- AmCs₂Cl₄ [I4/mmm]: HSE06 calculated smallest direct gap 2.05 eV
- C24H20BrNO3 [P1]: HSE06 calculated smallest direct gap 5.15 eV, calculated energy gap including spin-orbit interaction 5.10 eV
- C18H48GeSi4 [R3]: HSE06 calculated smallest direct gap 5.85 eV, calculated energy gap including spin-orbit interaction 5.74 eV
- Zr₄AmCe₃O₁₄ [R-3m]: HSE06 calculated smallest direct gap 2.51 eV
- GaAuS₂ [Pc]: HSE06 calculated smallest direct gap 2.03 eV, calculated energy gap including spin-orbit interaction 1.92 eV, calculated minimum vertical band gap in the presence of SOC 1.99 eV
- MgB₂S₄ [P2₁/c]: HSE06 calculated smallest direct gap 4.05 eV, calculated energy gap including spin-orbit interaction 4.03 eV
- Bi₂Ca₂O₅ [P2₁/c]: HSE06 calculated smallest direct gap 2.89 eV, calculated energy gap including spin-orbit interaction 2.74 eV, calculated minimum vertical band gap in the presence of SOC 2.74 eV
- Co3(AsO4)2 [P21/c]: HSE06 calculated smallest direct gap 3.60 eV
- FeTeCl₇ [P1]: HSE06 calculated smallest direct gap 3.33 eV, calculated energy gap including spin-orbit interaction 3.26 eV
- Sn₂GaKF₈ [P-1]: HSE06 calculated smallest direct gap 4.92 eV, calculated energy gap including spin-orbit interaction 4.80 eV, calculated minimum vertical band gap in the presence of SOC 4.90 eV
- IrPdKO₆ [P312]: HSE06 calculated smallest direct gap 0.77 eV
- CsRbBeBr4 [P21/m]: HSE06 calculated smallest direct gap 5.87 eV, calculated energy gap including spin-orbit interaction 5.80 eV